PBEsol run on Sn at the bcc Mo Σ9 (114)[1-10] symmetric tilt GB, 1 solute atom per 0.84 nm² (remark: only its sign in r2SCAN was checked against measurements) finished: Rice-Wang change in the work of separation per solute atom (negative if embrittling) (solute at its most stable site on either fracture surface) = -1.64 eV
LDA run on ZrO₂:Lu (Pca2₁, 6.25% cation-site substitution, 1.56% of O sites vacant for charge balance), fully relaxed, single Zr₃₀Lu₂O₆₃ SQS (remark: not checked against measurements) finished: Hill bulk modulus = 222 GPa, Hill shear modulus = 102 GPa
transition-state theory on r2SCAN+rVV10 (no better than guessing on published processes) run on bare Ru(0001) versus methylated amorphous SiO2 (a model of SiOCH), with 2.8 Si-CH3 and 1.4 OH per nm², initial uptake of tricarbonyl(trimethylenemethane)ruthenium after the inhibitor 1,2,4-triazole (100 Pa; a layer with a one-molecule gap in each cell wherever it stays), precursor at 10 Pa (remark: this method missed its lab check on sticking probabilities; first steps on ideal surfaces, not a film's selectivity; one patch of a glass that a learned potential made; the slab may have a lower form; this approach missed its lab check on selectivity; uptake on Ru(0001) is rough; uptake on SiOCH may be too low) finished: log10 of the uptake rate on Ru(0001) over that on SiOCH (150 °C) = 11.0
ωB97M-V/SMD//B3LYP-D4 with 12 explicit outer waters run on aqueous [Mo(OH)3(H2O)3]⁺, octahedral, triplet finished: mean total intrinsic atomic orbital charge on the outer waters = 0.32 e
r2SCAN molecular dynamics run on α-cristobalite SiO2(101) with 4.9 F per nm², recoil ejection of SiF from the surface, kick along the outward normal to the group SiF as a whole, which has 3 Si-O bonds to the surface and whose Si lies 1.45 Å below the highest atom, 1.63 nm² cell at 0 K, one trajectory after a recoil of 24.24 eV finished: kinetic energy of the SiF along the normal (at 5.45 fs) = 21.20 eV, kinetic energy of the SiF along the normal (at 11.11 fs) = 15.51 eV, kinetic energy of the SiF along the normal (at 18.4 fs) = 9.99 eV, kinetic energy of the SiF along the normal (at 26.95 fs) = 6.92 eV, kinetic energy of the SiF along the normal (at 37.5 fs) = 5.32 eV, kinetic energy of the SiF along the normal (at 48.12 fs) = 4.25 eV
HSE06 ΔSCF on r2SCAN+rVV10 geometries run on Ge(100)-(2×1) slab with one OH at the same end of every dimer in a row and one H at the opposite end, Hf atom (in C9H24HfN3; bonded to 3 N, and to O of the surface) of the adsorbed product of the step O-H* + Hf(NEtMe)4 → O-Hf(NEtMe)3* + HNEtMe, at a coverage of 0.78/nm² (remark: not checked against measurements; the product may have lower forms; less sure for a transition metal in a compound) finished: core-level Hf 4f7/2 binding-energy shift (relative to Hf bonded to 4 N in gaseous Hf(NEtMe)4) = -0.18 eV
CCSD(T)//ωB97X-D3(BJ) run on electron-induced ion-pair dissociation of gaseous Ru(CO)₄ into CO⁺ and Ru(CO)₃⁻ (remark: not checked against measurements) finished: thermochemical threshold energy at 0 K = 13.88 eV
HSE06 ΔSCF run on all-amorphous Al₂O₃-on-InGaZnO₄ stack, Ga atom (bonded to 5 O at 1.86 to 2.02 Å; 0.9 Å into the amorphous InGaZnO4 from the interface) in a stack (remark: atoms' shifts narrowly missed their lab check; one small model of the interface) finished: core-level Ga 2p binding-energy shift (relative to the mean line inside the amorphous InGaZnO4) = -0.21 eV
transition-state theory on ωB97M(2)//PBE0-D3(BJ) run on the gas-phase reaction NbCl5 + NH3 → NbCl4(NH2) + HCl (remark: not checked against measurements; the barrier from the reactants' complex may be much higher) finished: log10 of the rate per molecule in s⁻¹ under 100 Pa of the co-reactant (200 °C) = -0.9, log10 of the rate per molecule in s⁻¹ under 100 Pa of the co-reactant (300 °C) = -0.2, log10 of the rate per molecule in s⁻¹ under 100 Pa of the co-reactant (400 °C) = 0.2
r2SCAN+rVV10 run on wurtzite Al₀.₆₇Sc₀.₃₃N with 4.17% La on the cation sublattice, fully relaxed, single Al₃₀Sc₁₆La₂N₄₈ SQS finished: volume per cation site = 23.73 Å³, c/a ratio = 1.529, mean internal parameter u = 0.3965
HSE06 run on diamond (C), diffusion of interstitial Na, path: the lowest for long-range travel, charge +1 finished: migration barrier = 2.16 eV
PBE0-D3(BJ)//ωB97X-D3(BJ) run on gas-phase dissociative ionization e⁻ + IrCp(N2) → IrCp⁺ + N2 + 2 e⁻ (remark: not checked against measurements) finished: thermochemical threshold energy at 0 K = 8.12 eV
r2SCAN+rVV10 run on pseudomorphic Ni on Pt(100) finished: biaxial misfit strain (positive if stretched) (against its own fcc (100)) = 13.3 %, biaxial misfit strain (positive if stretched) (against bcc (100) at the same volume per atom) = 0.9 %
B3LYP-D4/C-PCM with no outer waters run on [TeF₆(OH)]⁻ dissolved in water, spin singlet, pentagonal-bipyramidal coordination finished: O-H bond length of the most positive H = 0.979 Å, zero-point energy = 67.8 kJ/mol, coordination number of Te = 7
ωB97M-V/SMD//B3LYP-D4 run on second transition state in the aqueous cleavage of the Sn-O bond of Sn(OH)3-OGa(OH)2(H2O) (a cluster model of an oxide of In, Ga, Zn or Sn, such as IGZO or ITO) by HF2⁻, 3 further explicit waters, etchant at 1 mol/L, a path on which the metal first binds the new group; at this point: Sn-O breaks finished: Sn-O Wiberg bond order (bond to the leaving group) = 0.06, intrinsic atomic orbital charge on the central Sn = 2.00 e, intrinsic atomic orbital charge on the leaving O = -0.90 e
rev-vdW-DF2//r2SCAN+rVV10 run on fluorinated bixbyite In2O3(111), with 3.4 F per nm², ligand transfer F* + SiCl2(CH3)2 → Cl* + SiFCl(CH3)2, which hands Cl to a top In atom (originally bonded to 3 O and 3 F), 1.78 nm² cell (remark: not checked against measurements) finished: adsorption energy before reaction (negative if bound) = -0.36 eV, reaction energy (from the separated reactants to the separated products) = -0.79 eV, reaction energy (from the separated reactants to the adsorbed products, before desorption) = -1.12 eV, desorption energy of the gaseous product = 0.33 eV